Calculated properties

Task: estimate the the study of a defect (r2SCAN, against HSE06's band edges) result for a H_i center in ZnYPO (No. 166).
Answer: ΔEf of the defect at midgap under optimal growth conditions for its formation 0.76 eV and formation energy of H_i⁺ at the VBM 1.32 eV

Task: estimate the the study of a defect (r2SCAN+rVV10, against HSE06's band edges) result for a P_S center in AlScSeS2 (No. 36).
Answer: ΔEf of the defect at midgap under optimal growth conditions for its formation 1.57 eV

Task: estimate the the study of a defect (r2SCAN+rVV10, against HSE06's band edges) result for interstitial H in AgCuWS4 (I222).
Answer: ΔEf of the defect at midgap under optimal growth conditions for its formation 1.73 eV

Q: What does the study of a defect (r2SCAN+rVV10, against HSE06's band edges) give for interstitial H in 1T-Sc2CCl2 (P-3m1)?
A: The ΔEf of the defect at midgap under optimal growth conditions for its formation is 0.31 eV.

Q: What does the study of a defect (r2SCAN, against HSE06's band edges) give for a Na_Cd center in Cd2GeSiP4 (No. 82)?
A: The ΔEf of the defect at midgap under optimal growth conditions for its formation is 0.86 eV.

Task: estimate the the study of a defect (r2SCAN, against HSE06's band edges) result for a Hg_Ag center in VAgSrO4 (No. 14).
Answer: ΔEf of the defect at midgap under optimal growth conditions for its formation 1.22 eV

Task: estimate the the study of a defect (r2SCAN+rVV10, against HSE06's band edges) result for interstitial H in HgMo2Se4 (P-3m1).
Answer: ΔEf of the defect at midgap under optimal growth conditions for its formation 1.68 eV

Task: estimate the the study of a defect (r2SCAN, against HSE06's band edges, with one trapped carrier's self-interaction removed) result for interstitial Na in HfB2O5 (P21/c).
Answer: ΔEf of the defect at midgap under optimal growth conditions for its formation 0.39 eV and ΔEf of the interstitial (EF at mid-gap, μ of the pure element) -1.21 eV

Task: estimate the the study of a defect (r2SCAN+rVV10, against HSE06's band edges) result for an As_Se center in GeSe2 (No. 43).
Answer: ΔEf of the defect at midgap under optimal growth conditions for its formation 0.96 eV

Q: What does the study of a defect (r2SCAN, against HSE06's band edges) give for a H_i center in PbBaTeIF (No. 129)?
A: The ΔEf of the defect at midgap under optimal growth conditions for its formation is 1.95 eV.

Q: What does the study of a defect (r2SCAN, against HSE06's band edges, with one trapped carrier's self-interaction removed) give for a H_i center in SnMg7Te8 (No. 216)?
A: The ΔEf of the defect at midgap under optimal growth conditions for its formation is 0.76 eV.

Task: estimate the the study of a defect (r2SCAN, against HSE06's band edges) result for a Zn_Ga center in TaGaPbSrO6 (No. 146).
Answer: ΔEf of the defect at midgap under optimal growth conditions for its formation 0.40 eV